Computed values

Within r2SCAN-D4//ωB97X-D3(BJ), gaseous W(O)Me2⁻ (doublet, anion of: dimethyloxotungsten) is found to have an electronic energy difference E(quartet) − E(doublet) of 0.34 eV.

Within B2GP-PLYP-D3(BJ)//ωB97X-D3(BJ), gaseous RhMeF (name: fluoro(methyl)rhodium) is found to have an electronic energy difference E(quartet) − E(doublet) of 0.35 eV.

gaseous IrFCl2⁺ (doublet, cation of: dichlorofluoroiridium) was studied in B2GP-PLYP-D3(BJ)//ωB97X-D3(BJ) (remark: a ground state's spin is unsure), where its electronic energy difference E(quartet) − E(doublet) equals 0.07 eV.

Within ωB97M-V//ωB97X-D3(BJ), gaseous NiBr(NH2)⁺ (doublet, cation of: amidobromonickel) (remark: a ground state's spin is unsure; spin-contaminated) is found to have an electronic energy difference E(quartet) − E(doublet) of 0.00 eV.

Within ωB97M-V//ωB97X-D3(BJ), gaseous Ir(O2CH)⁻ (doublet, rearranged, anion of: (formato)iridium) (remark: a ground state's spin is unsure) is found to have an electronic energy difference E(quartet) − E(doublet) of 0.04 eV.

gaseous Ta(O)H⁻ (doublet, anion of: hydridooxotantalum) was studied in r2SCAN-D4//ωB97X-D3(BJ), where its electronic energy difference E(quartet) − E(doublet) equals 0.23 eV.

Within PBE0-D3(BJ)//ωB97X-D3(BJ), gaseous MnH(CO)3⁻ (doublet, anion of: tricarbonylhydridomanganese) is found to have an electronic energy difference E(quartet) − E(doublet) of 0.37 eV.

Within B2GP-PLYP-D3(BJ)//ωB97X-D3(BJ), gaseous RhF2Cl⁻ (doublet, anion of: chlorodifluororhodium) (remark: a ground state's spin is unsure) is found to have an electronic energy difference E(quartet) − E(doublet) of 0.09 eV.

gaseous MoO(acac) (name: (acetylacetonato)oxomolybdenum) was studied in PBE0-D3(BJ)//ωB97X-D3(BJ) (remark: a ground state's spin is unsure), where its electronic energy difference E(quartet) − E(doublet) equals 0.09 eV.

Within r2SCAN-D4//ωB97X-D3(BJ), gaseous TaCl2(OMe)⁻ (doublet, anion of: dichloro(methoxo)tantalum) is found to have an electronic energy difference E(quartet) − E(doublet) of 0.11 eV.

Within B2GP-PLYP-D3(BJ)//ωB97X-D3(BJ), gaseous RuO⁺ (doublet, cation of: ruthenium monoxide) (remark: a ground state's spin is unsure) is found to have an electronic energy difference E(quartet) − E(doublet) of 0.03 eV.

Within ωB97M-V//ωB97X-D3(BJ), gaseous Ru(CO)(PMe3)⁻ (doublet, anion of: carbonyl(trimethylphosphine)ruthenium) is found to have an electronic energy difference E(quartet) − E(doublet) of 0.31 eV.

gaseous MoCpH(CO)⁺ (doublet, cation of: carbonyl(cyclopentadienyl)hydridomolybdenum) was studied in r2SCAN-D4//ωB97X-D3(BJ), where its electronic energy difference E(quartet) − E(doublet) equals 0.24 eV.

gaseous Mo(CO)3⁺ (doublet, cation of: tricarbonylmolybdenum) was studied in B2GP-PLYP-D3(BJ)//ωB97X-D3(BJ), where its electronic energy difference E(quartet) − E(doublet) equals 0.34 eV.

Within r2SCAN-D4//ωB97X-D3(BJ), gaseous MoCp(OH)2 (name: (cyclopentadienyl)dihydroxomolybdenum) (remark: a ground state's spin is unsure) is found to have an electronic energy difference E(quartet) − E(doublet) of -0.07 eV.

gaseous Mo(CO)3(PF3)⁺ (doublet, cation of: tricarbonyl(trifluorophosphine)molybdenum) was studied in r2SCAN-D4//ωB97X-D3(BJ), where its electronic energy difference E(quartet) − E(doublet) equals 0.54 eV.

Within ωB97M-V//ωB97X-D3(BJ), gaseous IrOI⁺ (doublet, cation of: iodooxoiridium) (remark: a ground state's spin is unsure; spin-contaminated) is found to have an electronic energy difference E(quartet) − E(doublet) of 0.11 eV.

gaseous Ti(C5Me5)(OMe)⁻ (doublet, anion of: methoxo(pentamethylcyclopentadienyl)titanium) was studied in B2GP-PLYP-D3(BJ)//ωB97X-D3(BJ) (remark: a ground state's spin is unsure; spin-contaminated; an electronic state is unsure; more diffuse functions might bind the anion more), where its electronic energy difference E(quartet) − E(doublet) equals 0.08 eV.

gaseous FeH2(CO)2⁻ (doublet, anion of: dicarbonyldihydridoiron) was studied in ωB97M-V//ωB97X-D3(BJ) (remark: spin-contaminated), where its electronic energy difference E(quartet) − E(doublet) equals 0.30 eV.

gaseous MoO(NMe2)2⁻ (doublet, anion of: bis(dimethylamido)oxomolybdenum) was studied in ωB97M-V//ωB97X-D3(BJ), where its electronic energy difference E(quartet) − E(doublet) equals 0.30 eV.

gaseous TaCl(OEt) (name: chloro(ethoxo)tantalum) was studied in PBE0-D3(BJ)//ωB97X-D3(BJ) (remark: a ground state's spin is unsure), where its electronic energy difference E(quartet) − E(doublet) equals -0.14 eV.

Within PBE0-D3(BJ)//ωB97X-D3(BJ), gaseous Fe(CO)3(PH3)⁺ (doublet, cation of: tricarbonyl(phosphine)iron) (remark: a ground state's spin is unsure) is found to have an electronic energy difference E(quartet) − E(doublet) of 0.09 eV.

gaseous TiF(OH)⁻ (doublet, anion of: fluoro(hydroxo)titanium) was studied in B2GP-PLYP-D3(BJ)//ωB97X-D3(BJ) (remark: spin-contaminated), where its electronic energy difference E(quartet) − E(doublet) equals 0.46 eV.

gaseous OsH4⁺ (doublet, cation of: osmium tetrahydride) was studied in r2SCAN-D4//ωB97X-D3(BJ), where its electronic energy difference E(quartet) − E(doublet) equals 0.38 eV.

gaseous ReO(NH2)⁻ (doublet, anion of: amidooxorhenium) was studied in r2SCAN-D4//ωB97X-D3(BJ) (remark: a ground state's spin is unsure), where its electronic energy difference E(quartet) − E(doublet) equals 0.27 eV.

Within ωB97M-V//ωB97X-D3(BJ), gaseous Rh(NH3) (name: amminerhodium) is found to have an electronic energy difference E(quartet) − E(doublet) of 0.62 eV.

gaseous Zr(OH) (name: hydroxozirconium) was studied in B2GP-PLYP-D3(BJ)//ωB97X-D3(BJ) (remark: spin-contaminated), where its electronic energy difference E(quartet) − E(doublet) equals 0.36 eV.

Within B2GP-PLYP-D3(BJ)//ωB97X-D3(BJ), gaseous IrF(NH2) (name: amidofluoroiridium) (remark: a ground state's spin is unsure; spin-contaminated) is found to have an electronic energy difference E(quartet) − E(doublet) of 0.14 eV.

gaseous TaCl2(OEt)⁻ (doublet, anion of: dichloro(ethoxo)tantalum) was studied in PBE0-D3(BJ)//ωB97X-D3(BJ), where its electronic energy difference E(quartet) − E(doublet) equals 0.08 eV.

Within PBE0-D3(BJ)//ωB97X-D3(BJ), gaseous TaS (name: tantalum monosulfide) (remark: a ground state's spin is unsure) is found to have an electronic energy difference E(quartet) − E(doublet) of -0.03 eV.

gaseous TaCl2(NH2)⁻ (doublet, anion of: amidodichlorotantalum) was studied in r2SCAN-D4//ωB97X-D3(BJ) (remark: a ground state's spin is unsure), where its electronic energy difference E(quartet) − E(doublet) equals -0.02 eV.

gaseous NiBr2⁺ (doublet, rearranged, cation of: nickel dibromide) was studied in r2SCAN-D4//ωB97X-D3(BJ) (remark: a ground state's spin is unsure; an electronic state is unsure), where its electronic energy difference E(quartet) − E(doublet) equals -0.31 eV.